First-principles data

## Pt4AgTiCu4 (No. 47)
MACE-MPA-0 (machine-learned potential) results
arithmetic mean of the Voigt and Reuss shear moduli: 60.96 GPa
VRH Young's modulus: 162.3 GPa
highest phonon frequency at q = 0 for the cell used in the calculation: 232.4 cm-1
formation energy referenced to the Pmmm phases of Pt4AgCu5 and Pt4AgTi5: -118.4 meV atom⁻¹
Poisson's ratio (Hill): 0.331
polycrystalline longitudinal elastic wave velocity v_l: 4.197 km s⁻¹

## ScRhAu2 (I4/mmm)
PET-OMat-S (machine-learned potential) results
arithmetic mean of the Voigt and Reuss shear moduli: 61.12 GPa
VRH Young's modulus: 161.6 GPa
elastic modulus C11: 208.9 GPa
elastic modulus C12: 133.0 GPa
elastic modulus C13: 119.2 GPa
elastic modulus C33: 199.3 GPa

## InGa3PSb2As (Pmm2)
PET-MAD-S 1.6 (machine-learned potential) results
arithmetic mean of the Voigt and Reuss shear moduli: 32.22 GPa
VRH Young's modulus: 80.92 GPa
highest phonon frequency at q = 0 for the cell used in the calculation: 310.7 cm-1
formation energy referenced to the Pmm2 phases of InGa3PAs3 and InGa3PSb3: 28.83 meV atom⁻¹
Poisson's ratio (Hill): 0.256
calculated Vickers hardness (empirical relation): 4.865 GPa

## YCu2Si2 (I4/mmm)
PET-OMAD-S (machine-learned potential) results
arithmetic mean of the Voigt and Reuss shear moduli: 70.78 GPa
VRH Young's modulus: 176.4 GPa
elastic modulus C11: 206.8 GPa
elastic modulus C12: 51.99 GPa
elastic modulus C13: 78.78 GPa
elastic modulus C33: 214.3 GPa